We ran PBEsol on the (101) surface plane of Mn$_8$Co (No. 139) (film thickness 9.4 Å) (remark: doubtful) and found that its average nearest-neighbor distance is 2.376 Å, its film thickness t from the outermost nuclear positions is 8.305 Å and its separation of the closest pair of atoms is 2.341 Å.

We ran r2SCAN on the (101) surface plane of Fe$_2$PtPdNi$_2$ (No. 123) (film thickness 10.2 Å) and found that its average nearest-neighbor distance is 2.465 Å, its film thickness t from the outermost nuclear positions is 8.914 Å and its separation of the closest pair of atoms is 2.358 Å.

We ran r2SCAN on the (010) surface of Nb2WTiO8 (Cmmm) (6.9 Å film) and found that its average nearest-neighbor distance is 1.914 Å, its film thickness t from the outermost nuclear positions is 6.559 Å and its separation of the closest pair of atoms is 1.835 Å.

We ran r2SCAN on the (010) surface plane of ordered Hf$_{0.5}$Zr$_{0.5}$N (No. 12) (film thickness 7.9 Å) and found that its average nearest-neighbor distance is 2.157 Å, its film thickness t from the outermost nuclear positions is 6.237 Å and its separation of the closest pair of atoms is 2.052 Å.

We ran r2SCAN on the (100) surface plane of PtPd$_6$Ag$_2$ (No. 12) (film thickness 16.6 Å) and found that its average nearest-neighbor distance is 2.736 Å, its film thickness t from the outermost nuclear positions is 15.54 Å and its separation of the closest pair of atoms is 2.667 Å.

We ran r2SCAN on the (11-20) surface plane of Ti$_4$AlC$_2$S (No. 187) (film thickness 7.8 Å) and found that its average nearest-neighbor distance is 2.184 Å, its film thickness t from the outermost nuclear positions is 7.196 Å and its separation of the closest pair of atoms is 2.012 Å.

We ran r2SCAN on the (100) surface of CaRh2GaSi (P4/nmm) (6.2 Å film) and found that its average nearest-neighbor distance is 2.501 Å, its film thickness t from the outermost nuclear positions is 4.329 Å and its separation of the closest pair of atoms is 2.311 Å.

We ran PBEsol on the (001) surface of MnGa12 (Im-3) (11.2 Å film) and found that its average nearest-neighbor distance is 2.646 Å, its film thickness t from the outermost nuclear positions is 10.13 Å and its separation of the closest pair of atoms is 2.596 Å.